[DFT-PBEsol] Mo2RuAl3 in P63/mmc: volume = 14.3 Å³ per atom
[DFT (r2SCAN)] orthorhombic ordered Sn₀.₃₇₅Si₀.₁₂₅Ge₀.₅ in Amm2, -0.5% equibiaxial strain in (100): volume = 26.7 Å³ per atom
[PET-OMAD-S+D3(BJ) (machine-learned potential)] rock-salt BaO in Fm3̄m, +0.5% equibiaxial strain in (110): volume = 20.4 Å³ per atom
[SevenNet-0 (machine-learned potential)] trigonal HfNbO₆Sc in P3̄1c: shear modulus (Hill average) = 69.98 GPa, Young's modulus (Hill average) = 182.1 GPa, elastic constant C11 = 296.8 GPa, elastic constant C12 = 142.6 GPa, elastic constant C13 = 105.0 GPa, elastic constant C33 = 161.0 GPa
[DFT (r2SCAN)] trigonal Mo₂S₂Se₄Sn in P3m1: calculated band gap = 0.00 eV
[DFT (r2SCAN)] ZnHg3Se4 in Amm2 (remark: without LO-TO splitting): highest zone-center phonon = 193 cm⁻¹
[DFT (r2SCAN)] tetragonal GaMn₃N in P4̄m2, lattice fixed to that of Mn₃AgN: magnetic moment = 0.00 μB per atom
[DFT (r2SCAN)] rhombohedral ordered In₀.₂Ga₀.₈Sb in R3m, +2.4% equibiaxial strain in (0001), other strain components zero: energy relative to the unstrained cell = 12.56 meV/atom, mean in-plane stress, positive in tension = 2.635 GPa
[LDA+SOC] tetragonal Al₂As₃B in I4̄m2, +1.5% equibiaxial strain in (001): calculated smallest direct gap = 0.700 eV
[PBEsol+DMFT] tetragonal HfSbTi in I4mm: largest lasting moment of a d shell in the paramagnet = 0.237 μB, largest instantaneous moment of a d shell = 1.660 μB, mass enhancement of the quasiparticles = 1.146
[DFT-PBEsol] NaLaIn2I6 in R3 (remark: doubtful): electron effective mass = 2.56 electron masses
[PET-OMat-S (machine-learned potential)] rhombohedral CaIrLa₂ in R3̄m: volume = 37.6 Å³ per atom